Simulation summary

When a La substitutional on Y (site 3 of 3) in Mg4Y5Ag intermetallic (P4/mmm, No. 123) (1 in 20) is calculated with r2SCAN meta-GGA, the substitution energy is 0.11 eV.
When a Mg substitutional on Sc in scandium cobalt boride (ScCo3B2) (P6/mmm, No. 191) (1 in 6) is calculated with PET-MAD-S 1.6 (machine-learned potential), the substitution energy is 1.62 eV.
We ran r2SCAN meta-GGA on Cd substituting for Mn in VCr2Mn (I4/mmm) (1 in 8) and found that its substitution energy is 2.79 eV.
When a substitutional Bi impurity (11-fold site) in omega-phase titanium (1 in 36) is calculated with MS1 (remark: doubtful: it includes the strain energy of another functional's geometry), the substitution energy is 0.17 eV.
When a Nb substitutional on Hf in MgHfPt2Bi2 intermetallic (Fdd2, No. 43) (1 in 4) is calculated with DFT (PBEsol), the substitution energy is 1.63 eV.
We ran MS-PBEl on a W substitutional on Ta in TaNi6Zn intermetallic (P4/mmm, No. 123) (1 in 4) (remark: doubtful: it includes the strain energy of another functional's geometry) and found that its substitution energy is 0.99 eV.
When Y substituting for W in WAs2 (C2/m) (1 in 12) is calculated with DFT (PBEsol), the substitution energy is -1.31 eV.
We ran DFT-LDA on an As substitutional on N in Zr6NO (R-3, No. 148) (1 in 4) (remark: doubtful: it includes the strain energy of another functional's geometry) and found that its substitution energy is 3.78 eV.
When Ga substituting for Mg (site 1 of 2) in Mg3MoN4 (Pmn21) (1 in 12) is calculated with SevenNet-0 (machine-learned potential), the substitution energy is 1.15 eV.
We ran r2SCAN meta-GGA on a Pb substitutional on K in KLaSiS4 (P21, No. 4) (1 in 4) and found that its substitution energy is 3.37 eV.
We ran r2SCAN meta-GGA on a W substitutional on Mo (site 1 of 3) in Mo2STe3 (P-6m2, No. 187) (1 in 12) (remark: doubtful: it includes the strain energy of another functional's geometry) and found that its substitution energy is 0.24 eV.
We ran vdW-DF-cx on an As substitutional on vanadium in D022 vanadium trialuminide (1 in 9) (remark: doubtful: it includes the strain energy of another functional's geometry) and found that its substitution energy is 2.80 eV.
We ran BLYP on a Rb substitutional on Ba in BaCa2Au2 intermetallic (Cmc21, No. 36) (1 in 6) (remark: doubtful: it includes the strain energy of another functional's geometry) and found that its substitution energy is 0.67 eV.
We ran DFT (PBEsol) on an O substitutional on S (site 4 of 4) in scandium sulfide (Sc5S7) (C2/m, No. 12) (1 in 21) and found that its substitution energy is -1.33 eV.
When an In substitutional on Cd (site 2 of 2) in magnesium cadmium zinc selenide (Mg3Cd3Zn2Se8) (P-4, No. 81) (1 in 6) is calculated with r2SCAN meta-GGA, the substitution energy is 1.13 eV.
When P substituting for Sb in a sheet of GeSbTe3 (1 in 8) is calculated with r2SCAN+SOC (remark: doubtful: it includes the strain energy of another functional's geometry), the substitution energy is 0.89 eV.
We ran TM on a Cd substitutional on Ag in Ti2Pd3Ag intermetallic (P4mm, No. 99) (1 in 4) (remark: doubtful: it includes the strain energy of another functional's geometry) and found that its substitution energy is -0.21 eV.
When a Li substitutional on Ti in calcium titanium oxide (CaTi2O4) (Cmcm, No. 63) (1 in 12) is calculated with PET-MAD-S 1.6 (machine-learned potential), the substitution energy is 0.01 eV.
When a P substitutional on S (site 2 of 3) in Cd3Zn4S3Te4 (R3m, No. 160) (1 in 9) is calculated with PET-OMat-S (machine-learned potential), the substitution energy is 1.47 eV.
When Bi substituting for Cu in CuBS2 (I-42d) (1 in 8) is calculated with DFT-LDA (remark: doubtful: it includes the strain energy of another functional's geometry), the substitution energy is 5.73 eV.
When a Rh substitutional on Ti in antiperovskite Ti3InN (1 in 24) is calculated with optPBE-vdW (remark: doubtful: it includes the strain energy of another functional's geometry), the substitution energy is 1.02 eV.
We ran vdW-DF2 on Pb substituting for Hf in HfNi2Si2 (I4/mmm) (1 in 5) and found that its substitution energy is 3.68 eV.
When an Ag substitutional on Pd (site 3 of 3) in Pd5Zn6 intermetallic (C2/m, No. 12) (1 in 15) is calculated with r2SCAN meta-GGA, the substitution energy is 1.19 eV.
We ran vdW-DF-cx on an Au substitutional on Co in hafnium cobalt silicide (HfCoSi) (Pnma, No. 62) (1 in 8) (remark: doubtful: it includes the strain energy of another functional's geometry) and found that its substitution energy is 1.03 eV.
We ran MACE-MPA-0 (machine-learned potential) on a Ni substitutional on Mn (site 1 of 2) in Ti3Mn2 intermetallic (P4/mmm, No. 123) (1 in 16) and found that its substitution energy is -0.42 eV.
When a Bi substitutional on Pb in lead aluminum niobium oxide (Pb2AlNbO6) (Fm-3m, No. 225) (1 in 8) is calculated with r2SCAN+rVV10, the substitution energy is 2.03 eV.
We ran r2SCAN meta-GGA on Al substituting for B in In4GaBAs6 (P1) (1 in 4) and found that its substitution energy is -2.94 eV.
We ran r2SCAN+rVV10 on a Ge substitutional on As in In2Al2P3As (Fmm2, No. 42) (1 in 4) (remark: doubtful: it includes the strain energy of another functional's geometry) and found that its substitution energy is 1.98 eV.
When W substituting for Sc in ScHfSb (P4/nmm) (1 in 8) is calculated with optB86b-vdW (remark: doubtful: it includes the strain energy of another functional's geometry), the substitution energy is 3.12 eV.
We ran DFT-LDA on a Rh substitutional on Ni (14-fold site) in Ti3Ni4 intermetallic (R-3, No. 148) (1 in 16) (remark: doubtful: it includes the strain energy of another functional's geometry) and found that its substitution energy is -0.87 eV.
We ran r2SCAN meta-GGA on a Sb substitutional on Sn (site 3 of 5) in SiSn (C2, No. 5) (1 in 15) (remark: doubtful) and found that its substitution energy is 0.51 eV.
We ran PET-OMat-S (machine-learned potential) on a Mn substitutional on Ti in Ti2Pt3Ni3 intermetallic (Pmmm, No. 47) (1 in 8) and found that its substitution energy is 1.34 eV.